crystal & symmetry & method & result \\
\hline
Ba₃Sr₂CaS₆ & C2/m, No. 12 & r2SCAN+rVV10 & shortest Ca–S distance 2.95 Å; shortest Sr–S distance 3.02 Å; shortest Ba–S distance 3.13 Å \\
Li2NbOF5 & C2 & r2SCAN & shortest Nb–O distance 1.76 Å; shortest Li–F distance 1.85 Å \\
NiRhZnGa & Pmmm, No. 47 & r2SCAN & shortest Ni–Zn distance 2.54 Å; shortest Rh–Ga distance 2.54 Å \\
NdRhSi₃ & I4mm, No. 107 & r2SCAN & shortest Rh–Si distance 2.36 Å; shortest Nd–Si distance 3.10 Å \\
V2RhGe & P21/m & r2SCAN & shortest V–Ge distance 2.57 Å; shortest Rh–Ge distance 2.58 Å; first-neighbor distance r(V–V) 2.58 Å \\
HfVF₆ & Fm-3m, No. 225 & r2SCAN+U & shortest Hf–F distance 2.00 Å; shortest V–F distance 2.07 Å \\
Fe₂I₅Br & P1, No. 1 & r2SCAN+U+rVV10 & shortest Fe–Br distance 2.30 Å; shortest Fe–I distance 2.49 Å \\
ScTiIrO₆ & P-31c, No. 163 & r2SCAN & shortest Ir–O distance 1.96 Å; shortest Ti–O distance 1.96 Å; shortest Sc–O distance 2.13 Å \\
Ce₃ThPu₂N₆ & C2/m, No. 12 & r2SCAN & shortest Pu–N distance 2.51 Å; shortest Ce–N distance 2.52 Å; shortest Th–N distance 2.53 Å \\
KTlSiSe₃ & C2/m, No. 12 & r2SCAN+rVV10 & shortest Si–Se distance 2.23 Å; shortest Tl–Se distance 3.05 Å; shortest K–Se distance 3.33 Å \\
Li₆NBr₃ & Fm-3m, No. 225 & r2SCAN & shortest Li–N distance 1.89 Å; shortest Li–Br distance 2.59 Å \\
LaIr2Al3 & Cmcm & r2SCAN & shortest Ir–Al distance 2.48 Å; shortest La–Al distance 3.18 Å \\
HgFeF₆ & P-1, No. 2 & r2SCAN+U & shortest Fe–F distance 1.78 Å; shortest Hg–F distance 2.07 Å \\
NiCu2Au2 & C2/m & r2SCAN & shortest Cu–Au distance 2.60 Å; shortest Ni–Au distance 2.61 Å \\
Ba₃ScIn₄ & P4/mmm, No. 123 & r2SCAN & first-neighbor distance r(In–In) 3.10 Å; shortest Sc–In distance 3.14 Å; shortest Ba–In distance 3.67 Å \\
Sm₂ReO₅ & P4/n, No. 85 & r2SCAN & shortest Re–O distance 1.92 Å; shortest Sm–O distance 2.29 Å \\
Rb₃Ag(PO₄)₂ & P-1, No. 2 & r2SCAN & shortest P–O distance 1.51 Å; shortest Ag–O distance 2.01 Å; shortest Rb–O distance 2.78 Å \\
YbCo2Si2 & I4/mmm & r2SCAN & shortest Co–Si distance 2.25 Å; shortest Yb–Si distance 2.99 Å \\
RbCuPdSe₅ & P2₁/m, No. 11 & r2SCAN & first-neighbor distance r(Se–Se) 2.35 Å; shortest Cu–Se distance 2.36 Å; shortest Pd–Se distance 2.48 Å; shortest Rb–Se distance 3.47 Å \\
SrAuAl & P-6m2, No. 187 & r2SCAN & shortest Au–Al distance 2.60 Å; shortest Sr–Au distance 3.41 Å \\
SrAgAu & P-6m2 & r2SCAN & shortest Ag–Au distance 2.74 Å; shortest Sr–Au distance 3.39 Å \\
SnBiAs₂ & R3m, No. 160 & r2SCAN+rVV10 & shortest Sn–As distance 2.72 Å; shortest Bi–As distance 2.81 Å \\
SrMgIn & P-62m, No. 189 & r2SCAN & shortest Mg–In distance 3.06 Å; shortest Sr–In distance 3.41 Å \\
Li₃Ag₂Ge₃ & Pn-3m, No. 224 & r2SCAN & shortest Li–Ag distance 2.76 Å; shortest Li–Ge distance 2.76 Å; first-neighbor distance r(Li–Li) 2.76 Å \\
RbAg₃Cd(CN)₆ & P312, No. 149 & r2SCAN & shortest C–N distance 1.16 Å; shortest Ag–C distance 2.04 Å; shortest Cd–N distance 2.33 Å; shortest Rb–N distance 3.02 Å \\
Zr10CrSb5 & I422 & r2SCAN & shortest Cr–Sb distance 2.80 Å; first-neighbor distance r(Zr–Zr) 2.80 Å; shortest Zr–Cr distance 2.91 Å; shortest Zr–Sb distance 2.93 Å \\
Nb₂MnRh₉ & P4/mmm, No. 123 & r2SCAN & shortest Nb–Rh distance 2.69 Å; shortest Mn–Rh distance 2.71 Å; first-neighbor distance r(Rh–Rh) 2.71 Å \\
KC₆OF₅·2H₂O & C2/c, No. 15 & r2SCAN+rVV10 & shortest H–O distance 0.98 Å; shortest C–O distance 1.31 Å; shortest C–F distance 1.34 Å; shortest K–O distance 2.68 Å \\
Au₈InSb₄ & P-1, No. 2 & r2SCAN & shortest Au–Sb distance 2.70 Å; shortest Au–In distance 2.79 Å \\
Pd4Au2Ga & P1 & r2SCAN & shortest Pd–Ga distance 2.43 Å; shortest Au–Ga distance 2.63 Å; shortest Pd–Au distance 2.74 Å; first-neighbor distance r(Pd–Pd) 2.74 Å; first-neighbor distance r(Au–Au) 2.76 Å \\
RbInBiH & R3m, No. 160 & r2SCAN+rVV10 & shortest In–H distance 1.83 Å; shortest Rb–H distance 2.90 Å; shortest In–Bi distance 2.92 Å \\
BiGa₂AlS₆ & C2/c, No. 15 & r2SCAN & shortest Ga–S distance 2.22 Å; shortest Al–S distance 2.24 Å; shortest Bi–S distance 2.79 Å \\